Calculated properties

According to DFT-r2SCAN, TiO$_2$-II has a formation enthalpy of -3.33 eV atom⁻¹. Experimentally, TiO2 (phase not stated) has a formation enthalpy of -912 kJ/mol, or -3.15 eV/atom (298 K).
According to DFT-r2SCAN, DyMgSi [Pnma] (remark: 4f moments left out; the magnetic order is undecided) has a maximum on-site magnetic moment of 0.11 Bohr magnetons, a magnetic polarization J of 0.06 T, a modulus of the electron spin polarization P(E$_F$) of 22 % and an energetic preference for ferromagnetism over the lowest-lying alternative ordering of 3 meV per magnetic atom.
At the TASK level, InCl [Cmcm, orthorhombic] shows a calculated TASK band gap indirectness (E$_{dir}$ − E$_g$) of 0.10 eV.
At the DFT-r2SCAN level, SiO2: α-quartz with 1 Al, 1 C and 3 H added, and 2 Si removed, in charge state −1, structure e6fc23 shows an E − E$_{start}$ of -0.08 eV.
According to PBEsol against the same mixture, SmLu$_2$Pd$_2$ [R$\bar{3}$, rhombohedral] (compare: mixture) has a PBEsol energy relative to the mixture of competing phases of 53 meV per atom.
At the DFT-r2SCAN level, the CsAc$_2$Ag$_5$Sn (0001) surface [P$\bar{6}$m2, hexagonal] (terminated at a different atomic plane) shows a surface formation energy of 0.37 J/m2.
At the r2SCAN+rVV10 level, K3BiSe3 [P213] shows a crystal density of 4.12 g/cm³, a formation energy with respect to competing phases of -43 meV per atom and a cohesive energy of 3.04 eV atom⁻¹.
At the DFT-r2SCAN level, the HfTi$_2$ (0001) surface [P6/mmm, hexagonal] shows a surface formation energy of 2.17 J/m2.
According to r2SCAN+rVV10, NaGaBr4 [P212121] has an average volume per atom of 29.9 Å³ per atom.
At the r2SCAN+rVV10 level, the BiRhTe (001) surface [P2$_1$/c, monoclinic] shows a vacuum work function of 4.58 eV.
At the DFT-PBE level, BaIrIn [P4/nmm, tetragonal] shows a crystal density of 8.21 g/cm³, a formation energy with respect to competing phases of 33 meV per atom, a cohesive energy of 4.11 eV atom⁻¹ and a DOS at E$_F$ of 0.15 per eV per atom.
According to r2SCAN+rVV10, the (0001) surface of α-quartz GeO2 [P3121] has a surface formation energy of 1.03 J/m2.
At the DFT (LDA) level, PrCoGa3 [I4mm] shows an average volume per atom of 17.4 Å³ per atom.
At the DFT-r2SCAN level, KPbBiF$_6$ [Cmcm, orthorhombic] shows a formation enthalpy of -2.70 eV atom⁻¹.
According to r2SCAN+rVV10, the WTc$_2$Ge (331) surface [Fm$\bar{3}$m, cubic] has a surface formation energy of 2.95 J/m2.
According to DFT-r2SCAN, the LaOs$_2$RhB$_2$ (010) surface [Cmmm, orthorhombic] has a surface formation energy of 1.93 J/m2.